Calculated properties

A Si atom (bonded to 1 P at 2.29 Å and 3 Si at 2.33 to 2.36 Å; bonded to the added P; 2.5 Å into the Si from the interface) at a Si dangling bond (backed by two Si and one O) with P in place of the Si (charge 0; 1.1 Å into the Si from the interface) in a stack of SiO2 on (001) silicon was studied in hybrid DFT (HSE06) (remark: one small model of the interface), where its ground-state IAO charge of Si equals -0.03 e.